When the reaction Cl* + H2 → H* + HCl on Cu(100), with half a layer of Cl in fourfold hollows (c(2×2)) (1.01 nm² cell, gas at 10 Pa) is calculated with transition-state theory on r2SCAN+rVV10 (remark: this method missed its lab check on barriers), the Arrhenius parameter E_a for the rate constant from the adsorbed state at 250 °C is 1.28 eV, the log10 of the prefactor of the reaction from the adsorbed state in s⁻¹ at 250 °C is 9.0, the lg(k/s⁻¹) for the reaction starting from the adsorbed state, 250 °C is -3.3, the common logarithm of the rate coefficient for the reverse process (per second) at 250 °C is 5.9 and the log10 of the reactive sticking probability at 250 °C is -15.3.
We ran transition-state theory on HSE06-D3(BJ)//r2SCAN+rVV10 on the reaction OH* + OctSH → C8H17S* + H2O (OctSH = 1-octanethiol) on methylated amorphous SiO2 (a model of SiOCH), with 2.8 Si-CH3 and 1.4 OH per nm² (2.90 nm² cell, gas at 10 Pa) (remark: r2SCAN+rVV10 missed its lab check on sticking probabilities; one patch of a glass that a learned potential made; the slab may have a lower form) and found that its Arrhenius parameter E_a for the rate constant from the adsorbed state at 250 °C is 1.54 eV, its lg(k/s⁻¹) for the reaction starting from the adsorbed state, 250 °C is -3.7, its common logarithm of the rate coefficient for the reverse process (per second) at 250 °C is 5.2 and its log10 of the reactive sticking probability at 250 °C is -13.8.
We ran transition-state theory on optB88-vdW//r2SCAN+rVV10 on the reaction Mo(PhEt)* + H2 → Mo(H2)* + PhEt (with further changes of bonds, with the co-reactant's H-H bond parted) on amorphous Si3N4 with 4.3 NH2 and 4.3 NH per nm², carrying the product of Mo(PhEt)2 → Mo(PhEt)* + PhEt (1.16 nm² cell, gas at 10 Pa) (remark: not checked against measurements; a lower path may exist; its edge-sharing tetrahedra may be unusually reactive; one patch of a glass that a learned potential made; other bonds change too; the precursor's own reaction is doubtful; the saddle covers only part of the step; the slab has a lower form) and found that its Arrhenius parameter E_a for the rate constant from the adsorbed state at 250 °C is 1.53 eV, its lg(k/s⁻¹) for the reaction starting from the adsorbed state, 250 °C is -3.1, its common logarithm of the rate coefficient for the reverse process (per second) at 250 °C is 0.9 and its log10 of the reactive sticking probability at 250 °C is -15.8.
We ran transition-state theory on rev-vdW-DF2//r2SCAN+rVV10 on the reaction Hf(NMe2)4 → C8H23HfN4* + H* (by C-H scission; Hf(NMe2)4 = tetrakis(dimethylamido)hafnium) at a full inhibitor layer of ethanethiol (bound by EtSH → C2H5S* + ½ H2; 6.1 per nm²) on bare W(110) slab (1.48 nm² cell, gas at 10 Pa) (remark: not checked against measurements; the inhibitors move aside, over an unknown barrier; with estimated vibrations) and found that its Arrhenius parameter E_a for the rate constant from the adsorbed state at 250 °C is 2.32 eV, its lg(k/s⁻¹) for the reaction starting from the adsorbed state, 250 °C is -13.8 and its log10 of the reactive sticking probability at 250 °C is -29.9.
When the reaction [C5H7O2]* + Ru(tmm)(CO)3 → [C5H7O2]Ru(tmm)(CO)2* + CO (Ru(tmm)(CO)3 = tricarbonyl(trimethylenemethane)ruthenium) at a full inhibitor layer of acetylacetone (enol) (bound by Hacac + OH* → C5H7O2* + H2O; 3.3 per nm²), less one molecule per cell, on amorphous HfO₂ surface with an OH density of 6.7 nm⁻² (1.19 nm² cell, gas at 10 Pa) is calculated with transition-state theory on ωB97M-V//r2SCAN+rVV10 (remark: not checked against measurements; an unconfirmed saddle; one patch of a glass that a learned potential made; with estimated vibrations), the Arrhenius parameter E_a for the rate constant from the adsorbed state at 250 °C is 2.04 eV, the lg(k/s⁻¹) for the reaction starting from the adsorbed state, 250 °C is -6.4, the common logarithm of the rate coefficient for the reverse process (per second) at 250 °C is 4.4 and the log10 of the reactive sticking probability at 250 °C is -19.5.
When the reaction Ru(cymene)(chd) → C16H21Ru* + H* (by C-H scission; Ru(cymene)(chd) = (1,3-cyclohexadiene)(p-cymene)ruthenium) at a full inhibitor layer of (dimethylamino)trimethylsilane (bound by SiMe3(NMe2) → SiC5H14N* + ½ H2; 1.9 per nm²) on bare Ru(0001) slab (1.57 nm² cell, gas at 10 Pa) is calculated with transition-state theory on r2SCAN+rVV10 (remark: not checked against measurements; the inhibitors move aside, over an unknown barrier; with estimated vibrations), the Arrhenius parameter E_a for the rate constant from the adsorbed state at 250 °C is 1.00 eV, the log10 of the prefactor of the reaction from the adsorbed state in s⁻¹ at 250 °C is 12.3, the lg(k/s⁻¹) for the reaction starting from the adsorbed state, 250 °C is 2.6, the common logarithm of the rate coefficient for the reverse process (per second) at 250 °C is 11.8 and the log10 of the reactive sticking probability at 250 °C is -11.8.
When the reaction O-H* + MoF6 → O-MoF5* + HF at a full inhibitor layer of acetic acid (bound by AcOH + OH* → C2H3O2* + H2O; 5.4 per nm²) on amorphous Al2O3 with 7.2 OH per nm² (1.11 nm² cell, gas at 10 Pa) is calculated with transition-state theory on optB88-vdW//r2SCAN+rVV10 (remark: not checked against measurements; from a constrained structure, not a true saddle; its electronic state is in doubt; one patch of a glass that a learned potential made; the constraint may raise the top; the reference layer relaxed to a lower form; the slab has a lower form; the true top may be higher; with estimated vibrations), the Arrhenius parameter E_a for the rate constant from the adsorbed state at 400 °C is 2.85 eV, the lg(k/s⁻¹) for the reaction starting from the adsorbed state, 400 °C is -8.1 and the log10 of the reactive sticking probability at 400 °C is -23.0.
We ran transition-state theory on ωB97M-V//r2SCAN+rVV10 on the reaction Si-H* + aniline → Si-NHPh* + H2 on Si₀.₅Ge₀.₅(100)-(2×1):H (1 H per dimer atom) (1.22 nm² cell, gas at 10 Pa) (remark: r2SCAN+rVV10 missed its lab check on sticking probabilities; one random arrangement of the alloy) and found that its Arrhenius parameter E_a for the rate constant from the adsorbed state at 250 °C is 1.67 eV, its lg(k/s⁻¹) for the reaction starting from the adsorbed state, 250 °C is -4.6, its common logarithm of the rate coefficient for the reverse process (per second) at 250 °C is -7.7 and its log10 of the reactive sticking probability at 250 °C is -17.1.
We ran transition-state theory on optB88-vdW//r2SCAN+rVV10 on the reaction [C4H9S]* + Ru(tmm)(CO)3 → [C4H9S]Ru(tmm)(CO)2* + CO (Ru(tmm)(CO)3 = tricarbonyl(trimethylenemethane)ruthenium) at a full inhibitor layer of butanethiol (bound by BuSH + OH* → C4H9S* + H2O; 2.7 per nm²), less one molecule per cell, on amorphous TiO₂ surface with an OH density of 4.1 nm⁻² (1.46 nm² cell, gas at 10 Pa) (remark: not checked against measurements; from a constrained structure, not a true saddle; one patch of a glass that a learned potential made; with estimated vibrations) and found that its Arrhenius parameter E_a for the rate constant from the adsorbed state at 250 °C is 0.90 eV, its lg(k/s⁻¹) for the reaction starting from the adsorbed state, 250 °C is 4.5, its common logarithm of the rate coefficient for the reverse process (per second) at 250 °C is 10.2 and its log10 of the reactive sticking probability at 250 °C is -6.7.
We ran transition-state theory on optB88-vdW//r2SCAN+rVV10 on the reaction Ru(tmm)(CO)3 → Ru(tmm)(CO)2* + CO* (Ru(tmm)(CO)3 = tricarbonyl(trimethylenemethane)ruthenium) at a full inhibitor layer of butanethiol (bound by BuSH → C4H9S* + ½ H2; 5.9 per nm²) on bare Mo(110) slab (1.54 nm² cell, gas at 10 Pa) (remark: not checked against measurements; from a constrained structure, not a true saddle; the inhibitors move aside, over an unknown barrier; with estimated vibrations) and found that its Arrhenius parameter E_a for the rate constant from the adsorbed state at 250 °C is 3.69 eV, its lg(k/s⁻¹) for the reaction starting from the adsorbed state, 250 °C is -24.7 and its log10 of the reactive sticking probability at 250 °C is -38.8.
We ran transition-state theory on ωB97M-V//r2SCAN+rVV10 on the reaction O-H* + Ru(EtCp)2 → O-Ru(EtCp)* + EtCpH (Ru(EtCp)2 = bis(ethylcyclopentadienyl)ruthenium) at a full inhibitor layer of ethanol (bound by EtOH + OH* → C2H5O* + H2O; 4.7 per nm²), less one molecule per cell, on amorphous Ta2O5 with 4.7 OH per nm² (1.27 nm² cell, gas at 10 Pa) (remark: not checked against measurements; from a constrained structure, not a true saddle; one patch of a glass that a learned potential made; the slab has a lower form; with estimated vibrations) and found that its Arrhenius parameter E_a for the rate constant from the adsorbed state at 250 °C is 1.90 eV, its lg(k/s⁻¹) for the reaction starting from the adsorbed state, 250 °C is -6.3, its common logarithm of the rate coefficient for the reverse process (per second) at 250 °C is 9.8 and its log10 of the reactive sticking probability at 250 °C is -16.1.
When the reaction O-H* + MoO2Cl2 → O-MoO2Cl* + HCl at a full inhibitor layer of butanethiol (bound by BuSH + OH* → C4H9S* + H2O; 3.0 per nm²), less one molecule per cell, on hydroxylated m-ZrO₂(1̄11) with 4.5 × 10¹⁴ bridging OH/cm² (1.33 nm² cell, gas at 10 Pa) is calculated with transition-state theory on optB88-vdW//r2SCAN+rVV10 (remark: not checked against measurements; from a constrained structure, not a true saddle; the products lie above the transition state; with estimated vibrations), the Arrhenius parameter E_a for the rate constant from the adsorbed state at 400 °C is 1.23 eV, the lg(k/s⁻¹) for the reaction starting from the adsorbed state, 400 °C is 4.0 and the log10 of the reactive sticking probability at 400 °C is -0.1.
We ran transition-state theory on optB88-vdW//r2SCAN+rVV10 on the reaction MoF6 → MoF6* (between the inhibitors) at a full inhibitor layer of butanethiol (bound by BuSH → C4H9S* + ½ H2; 5.6 per nm²), less one molecule per cell, on TiN(100) (clean surface) (1.78 nm² cell, gas at 10 Pa) (remark: not checked against measurements; from a constrained structure, not a true saddle; the adsorbed precursor is ionized, so this holds only at about one per cell; the inhibitors move aside, over an unknown barrier; the reference layer relaxed to a lower form; the top may be a constrained point on the way into the layer; with estimated vibrations) and found that its Arrhenius parameter E_a for the rate constant from the adsorbed state at 400 °C is 0.22 eV and its lg(k/s⁻¹) for the reaction starting from the adsorbed state, 400 °C is 10.5.